First-principles data

NH3 + holey h-BN system (one molecule on a free-standing single layer, six atoms of one ring removed, 6 rim atoms bearing one H apiece), at the vdW adsorption minimum
functional: r²SCAN+rVV10
remark: the molecule can also react with the sheet
longest N-H bond length in the molecule: 1.017 Å
maximum atomic displacement Δr_max within the membrane: 0.35 Å
net magnetic moment: 0.00 μB